crystal; space group; system; functional; remark; result; experimental value
O6Pb2Ti; Pbcn; -; r2SCAN+rVV10; -; magnetic moment per atom 0.00 Bohr magnetons per atom; -
Te4TiZn2; P-3m1; -; r2SCAN+rVV10; -; ΔHf -0.51 eV/atom; -
ClPSi3; C2/m; -; r2SCAN+rVV10; -; V/N 22.0 Å^3/atom; -
TiTa2W2B4C3; P-6m2; -; r²SCAN; -; "shear modulus of elasticity 264.8 GPa; elastic modulus 626 GPa"; -
AlCa2W; P6_3/m; -; r²SCAN; -; magnetic moment per atom 0.00 Bohr magnetons per atom; -
Ca2NaSe; P4/nmm; -; r²SCAN; -; V/N 33.5 Å^3/atom; -
C5Co2Ti5Zn; P4/mmm; -; GGA-PBEsol; the magnetic order is undecided; magnetic moment per atom 0.15 Bohr magnetons per atom; -
Mg3Na2Pb2; Ibam; (100) facet; r²SCAN; -; γ_surf 0.49 J/m²; -
In2SbTe5; P1; -; r2SCAN+rVV10; the magnetic order is undecided; magnetic moment per atom 0.02 Bohr magnetons per atom; -
CaNi3Se4; P2_1/c; -; r²SCAN; -; "density 5.86 g/cm3; energy above the lowest-energy combination of other phases 93 meV atom⁻¹; E_coh 4.02 eV/atom; DOS at the Fermi level 0.48 per eV per atom"; -
sodium niobate; I4_1; -; r²SCAN; -; "density 3.38 g/cm3; energy above the lowest-energy combination of other phases 207 meV atom⁻¹; E_coh 5.74 eV/atom"; NaNbO3 (orthorhombic, Pbcm): density 4.55 g/cm³
Bi2GeSe5; C2/c; -; r2SCAN+rVV10; -; "density 6.36 g/cm3; energy above the lowest-energy combination of other phases 79 meV atom⁻¹; E_coh 3.14 eV/atom"; -
Ni3RuSb3; P6_3/mmc; -; r2SCAN+rVV10; -; magnetic moment per atom 0.00 Bohr magnetons per atom; -
FrFe2Cl7; Cm; -; r2SCAN+U; -; V/N 31.4 Å^3/atom; -
BiNaO6ReTi; R3; -; HSE; -; V/N 12.0 Å^3/atom; -
manganese cobaltite; Imma; -; r2SCAN+U; -; density 5.56 g/cm3; -
Al3O6Y; Pc; -; r²SCAN; -; ΔHf -3.31 eV/atom; -
In2PtTe5; P6_3mc; -; r2SCAN+rVV10; -; V/N 28.5 Å^3/atom; -
C4HfZr4; C2/m; -; r²SCAN; -; V/N 14.4 Å^3/atom; -
BeSnAsP; Cc; -; r²SCAN; -; B0 73 GPa; -
C5A3 (pentacalcium trialuminate); -; (001) facet; r²SCAN; may be polar; γ_surf 1.46 J/m²; -
Bi2PN; P-62m; -; r2SCAN+rVV10; -; magnetic moment per atom 0.00 Bohr magnetons per atom; -
Cd4CuO5; P-1; start: HSE06; DFT (HSE06); -; energy gap Eg of the HSE06 starting point for one-shot GW 1.11 eV; -
MgMn2P4Rh2; P2_1/m; -; r2SCAN+rVV10; -; "maximum local magnetic moment 2.89 μB; volume magnetization μ0M 0.00 T; magnitude of the spin polarization at the Fermi level 0.00 %; magnetic energy difference ΔE = E_other − EFM (lowest-energy other order) -92 meV per magnetic atom"; -